First-principles data

Calculations on an O atom (bonded to 2 In and 2 Zn at 1.87 to 2.22 Å) in amorphous phase of InGaZnO4 (270 K/ps quench) (defect-free, quenched sample 3) with LAK on r2SCAN geometries (remark: such values missed their lab check; a learned potential made the glass) yield a C_Q(¹⁷O) of -1.67 MHz. Calculations on an O atom (bonded to 1 In, 1 Ga and 1 Zn at 1.83 to 2.19 Å) in amorphous In-Ga-Zn oxide (In:Ga:Zn = 1:3:2) (defect-free, quenched sample 5) with r2SCAN with semicore states (remark: such values missed their lab check; a learned potential made the glass) yield a C_Q(¹⁷O) of 5.88 MHz. With r²SCAN, we obtain for an O atom (bonded to 3 In; 2.65 Å from the defect) at interstitial H (charge +1; as a hydroxyl; nearest metals In at 2.6 Å, In at 2.6 Å, In at 2.7 Å, Ga at 2.8 Å and In at 3.0 Å) in a-In–Ga–Zn–O with cation ratio In:Ga:Zn = 4:2:3 (remark: such values missed their lab check; a learned potential made the glass) a C_Q(¹⁷O) of 5.73 MHz and a quadrupolar asymmetry parameter η_Q of 0.30. With LAK on r2SCAN geometries, we obtain for an O atom (bonded to 2 In and 1 Ga; 3.73 Å from the defect) at an O vacancy (charge +2; the missing O was bonded to 3 In; nearest metals In at 2.1 Å, In at 2.2 Å, In at 2.6 Å, In at 2.7 Å and Zn at 3.6 Å) in a-In–Ga–Zn–O with cation ratio In:Ga:Zn = 3:1:2 (remark: such values missed their lab check; a learned potential made the glass) a C_Q(¹⁷O) of 4.51 MHz. Calculations on an O atom (bonded to 4 In at 2.11 to 2.21 Å) in a-In–Ga–Zn–O with cation ratio In:Ga:Zn = 10:1:1 (defect-free, quenched sample 4) with LAK on r2SCAN geometries (remark: such values missed their lab check; a learned potential made the glass) yield a C_Q(¹⁷O) of 1.73 MHz. Calculations on an O atom (bonded to 4 In; 3.13 Å from the defect) at interstitial H (charge -1; as H on metal; nearest metals Zn at 1.6 Å, Zn at 1.7 Å, In at 3.0 Å, Zn at 3.3 Å and In at 3.4 Å) in amorphous In-Zn oxide (In:Zn = 2:1) with r²SCAN (remark: such values missed their lab check; a learned potential made the glass; usually not the lowest form at this charge) yield a C_Q(¹⁷O) of 3.06 MHz and a quadrupolar asymmetry parameter η_Q of 0.09. Calculations on an O atom (bonded to 1 In and 2 Ga at 1.85 to 2.28 Å) in a-In–Ga–Zn–O with cation ratio In:Ga:Zn = 2:1:2 (defect-free, quenched sample 3) with r²SCAN (remark: such values missed their lab check; a learned potential made the glass; the sign means little, as η is near 1) yield a C_Q(¹⁷O) of -3.70 MHz and a quadrupolar asymmetry parameter η_Q of 0.94. Calculations on an O atom (bonded to 3 In at 2.06 to 2.13 Å) in amorphous In-Ga-Zn oxide (In:Ga:Zn = 4:1:1) (defect-free, quenched sample 1) with r²SCAN (remark: such values missed their lab check; a learned potential made the glass) yield a C_Q(¹⁷O) of 4.07 MHz and a quadrupolar asymmetry parameter η_Q of 0.18. With r²SCAN, we obtain for an O atom (bonded to 2 In and 2 Zn at 1.99 to 2.15 Å) (the higher in coupling of 2 such) in amorphous In-Ga-Zn oxide (In:Ga:Zn = 5:1:6) (defect-free, quenched sample 2) (remark: such values missed their lab check; a learned potential made the glass) a C_Q(¹⁷O) of -2.34 MHz and a quadrupolar asymmetry parameter η_Q of 0.46. With HSE06 on r2SCAN geometries, we obtain for an O atom (bonded to 2 In, 1 Ga and 1 Zn; to 1 In, 1 Ga and 1 Zn without the defect; 2.68 Å from the defect) at an O vacancy holding two H (charge 0; as two H on metals; the missing O was bonded to 3 In; nearest metals In at 2.1 Å, In at 2.1 Å, In at 2.1 Å, Ga at 3.2 Å and Zn at 3.7 Å) in a-In–Ga–Zn–O with cation ratio In:Ga:Zn = 1:2:1 (remark: such values missed their lab check; a learned potential made the glass) a C_Q(¹⁷O) of 1.42 MHz. Calculations on an O atom (bonded to 1 In and 3 Zn at 1.98 to 2.05 Å) in a-In–Ga–Zn–O with cation ratio In:Ga:Zn = 1:1:4 (defect-free, quenched sample 3) with HSE06 on r2SCAN geometries (remark: such values missed their lab check; a learned potential made the glass) yield a C_Q(¹⁷O) of 2.07 MHz. Calculations on an O atom (bonded to 3 In and 1 Zn; 2.50 Å from the defect) at an O vacancy (charge +2; the missing O was bonded to 4 In; nearest metals In at 2.1 Å, In at 2.3 Å, In at 2.6 Å, In at 2.7 Å and Zn at 3.0 Å) in amorphous In-Zn-O with In:Zn = 1:1 with LAK on r2SCAN geometries (remark: such values missed their lab check; a learned potential made the glass; includes a lasting rearrangement of the glass) yield a C_Q(¹⁷O) of 2.28 MHz. Calculations on an O atom (bonded to 4 In; 3.06 Å from the defect) at an O vacancy (charge 0; the missing O was bonded to 4 In; nearest metals In at 1.8 Å, In at 2.0 Å, In at 2.6 Å, In at 3.0 Å and In at 3.7 Å) in In2O3 in the amorphous state with r²SCAN (remark: such values missed their lab check; a learned potential made the glass; it may ionize in a larger cell) yield a C_Q(¹⁷O) of -3.06 MHz and a quadrupolar asymmetry parameter η_Q of 0.87. With r²SCAN, we obtain for an O atom (bonded to 2 In, 1 Ga and 1 Zn; 3.63 Å from the defect) at interstitial H (charge -1; as a hydroxyl; nearest metals Zn at 2.1 Å, Zn at 2.3 Å, Ga at 2.3 Å, In at 2.7 Å and In at 3.0 Å) in a-In–Ga–Zn–O with cation ratio In:Ga:Zn = 2:1:1 (remark: such values missed their lab check; a learned potential made the glass; it may ionize in a larger cell; metals trap two of the electrons, and in HSE06 such forms are almost never as stable as charge +1) a C_Q(¹⁷O) of -2.37 MHz and a quadrupolar asymmetry parameter η_Q of 0.79. Calculations on an O atom (bonded to 3 In and 1 Zn; to 4 In without the defect; 2.19 Å from the defect) at an O vacancy (charge +2; the missing O was bonded to 1 In and 3 Zn; nearest metals Zn at 2.0 Å, Zn at 2.2 Å, In at 2.4 Å, Zn at 2.7 Å and Zn at 3.3 Å) in amorphous In-Zn-O with In:Zn = 1:2 with LAK on r2SCAN geometries (remark: such values missed their lab check; a learned potential made the glass; includes a lasting rearrangement of the glass) yield a C_Q(¹⁷O) of -2.64 MHz. Calculations on an O atom (bonded to 1 Ga and 2 Zn; to 2 Ga and 1 Zn without the defect; 3.67 Å from the defect) at interstitial H (charge -1; as a hydroxyl; nearest metals Ga at 2.3 Å, Ga at 2.4 Å, Ga at 2.4 Å, Ga at 2.9 Å and Ga at 3.0 Å) in amorphous Ga-Zn oxide (Ga:Zn = 5:1) with HSE06 on r2SCAN geometries (remark: such values missed their lab check; a learned potential made the glass; metals trap two of the electrons, and in HSE06 such forms are almost never as stable as charge +1) yield a C_Q(¹⁷O) of 3.65 MHz.